α-cristobalite SiO$_2$(101) slab bearing 4.9 single silanols (≡Si-OH) per square nanometer of surface, band of the bend of OH bonded to Si (mixed with the Si-O stretch of OH bonded to Si; motion of the slab's own bonds; 4 modes per cell) at the reacting site after the step O-H* + SiMe3Cl → O-SiMe2Cl* + CH4, 1.6 nm² supercell
functional: rev-vdW-DF2
remark: not checked against measurements; the product may have lower forms
infrared band strength per cell for out-of-plane polarisation: 300 km/mol

AlN(10$\bar{1}$0) with 1 ML NH$_2$ atop surface Al and 1 ML H atop surface N (one per site), band of the symmetric N-H stretch of weakly hydrogen-bonded NH2 bonded to Al (2 modes per cell) at the reacting site after the step N-H* + N-Hf(NH2)3* → (N)2Hf(NH2)2* + NH3 (earlier: HfCl4 binds at N-H and loses Cl as HCl, then NH3 replaces the grafted group's Cl with NH2, releasing HCl (three times)), 0.9 nm² supercell
functional: rev-vdW-DF2
remark: not checked against measurements; the product may have lower forms
infrared band strength per cell for out-of-plane polarisation: 0.1 km/mol

β-Si3N4(0001) with 6.0 OH and 6.0 NH per nm², band of the O-H stretch of hydrogen-bonded OH bonded to Si (4 modes per cell) at the reacting site before the step O-H* + Hf(NMe2)4 → O-Hf(NMe2)3* + HNMe2, 1.5 nm² cell
functional: DFT-PBEsol
remark: not checked against measurements; rough, from few k-points
IR intensity per cell summed over both in-plane directions: 5200 km/mol

clean Si(001)-2×1, band of the wag of GeH2 bonded to Ge (mixed with the wag of H bonded to Ge and Si; the higher in wavenumber of 2 such; one mode per cell) at the reacting site after the step Ge2H6(g) → Ge2H5* + H* (at the two atoms of one dimer (bare Ge and bare Ge)), 2.4 nm² cell
functional: DFT-PBEsol
remark: not checked against measurements; the product may have lower forms; rough, from few k-points
IR intensity per cell summed over both in-plane directions: 210 km/mol

amorphous InGaZnO4 with 6.9 OH per nm², band of the Ga-O stretch of OH bonded to Ga and Hf (one mode per cell) at the reacting site after the step O-H* + HfCl4 → O-HfCl3* + HCl, 1.2 nm² cell
functional: DFT-PBEsol
remark: not checked against measurements; one small patch, and a learned potential made the glass; the product may have lower forms; rough, from few k-points
IR intensity per cell summed over both in-plane directions: 43 km/mol

amine-functionalized monoclinic HfO$_2$(001) (3.8 bridging NH$_2$ per nm², 3.8 bridging OH per nm²), band of the bend of OH bonded to two Hf (the lower in wavenumber of 2 such; 3 modes per cell) at the reacting site before the step N-H* + HfCl4 → N-HfCl3* + HCl, 1.1 nm² supercell
functional: DFT-PBEsol
remark: not checked against measurements; rough, from few k-points
IR intensity per cell summed over both in-plane directions: 280 km/mol